DFT results

With optB88-vdW//rev-vdW-DF2, we obtain for AlHF$_2$(ads) on NiAl(100) with Al termination (remark: the same calculation in rev-vdW-DF2 missed its lab check on binding energies) a ΔG$_{ads}$ (harmonic approximation, 200 °C, 10 Pa) of -1.26 eV, a ΔG$_{ads}$ (harmonic approximation, 300 °C, 10 Pa) of -1.00 eV and a ΔG$_{ads}$ (harmonic approximation, 400 °C, 10 Pa) of -0.74 eV.
With rev-vdW-DF2, we obtain for HfI4 adsorbed on Si-terminated HfSi(210) (axes b < c < a) (remark: this method missed its lab check on binding energies) a ΔG$_{ads}$ (harmonic approximation, 200 °C, 10 Pa) of -2.00 eV, a ΔG$_{ads}$ (harmonic approximation, 300 °C, 10 Pa) of -1.72 eV and a ΔG$_{ads}$ (harmonic approximation, 400 °C, 10 Pa) of -1.44 eV.